Calculated properties

amorphous SiO2 with 4.1 OH per nm², surface O atom (bonded to H and Si, and to Si of the adsorbate; donating an H bond to O; 0.1 Å below the adsorbate-free surface's top heavy atom) beside intact adsorbed SiCl2, coverage 0.69 per nm²; PBEsol ΔSCF on r2SCAN+rVV10 geometries (remark: its lab check passed, but had no case like this; one small patch, and a learned potential made the glass; the surface is metastable, as it has a lower form; at best metastable, as a reacted form is lower); O 1s XPS peak position on a binding-energy scale zeroed at the adsorbate-free surface's vacuum level and calibrated with one measured line 539.08 eV; XPS chemical shift of O 1s from the substrate component 0.92 eV
hydroxylated monoclinic HfO$_2$($\bar{1}$11) surface (2.3 terminal OH/nm², 2.3 bridging OH/nm²), surface O atom (bonded to 3 Hf, and to Hf of the adsorbate; 1.3 Å below the adsorbate-free surface's top heavy atom) beside intact adsorbed Hf(OMe)4, coverage 0.76 per nm²; PBEsol ΔSCF on r2SCAN+rVV10 geometries (remark: its lab check passed, but had no case like this; a bond of the surface opens); O 1s XPS peak position on a binding-energy scale zeroed at the adsorbate-free surface's vacuum level and calibrated with one measured line 535.47 eV; XPS chemical shift of O 1s from the substrate component 0.12 eV
clean α-Al$_2$O$_3$(0001), surface O atom (bonded to 2 Al, and to Si of the adsorbate; 0.2 Å above the adsorbate-free surface's top heavy atom) beside intact adsorbed SiH2I2, coverage 0.73 per nm²; r2SCAN ΔSCF on r2SCAN+rVV10 geometries (remark: its lab check passed, but had no case like this; at best metastable, as a reacted form is lower); O 1s XPS peak position on a binding-energy scale zeroed at the adsorbate-free surface's vacuum level and calibrated with one measured line 537.28 eV; XPS chemical shift of O 1s from the substrate component 1.95 eV; O 1s BE shift from the substrate line (initial-state part only) 1.97 eV; final-state term of ΔE$_B$(O 1s) relative to the substrate peak -0.02 eV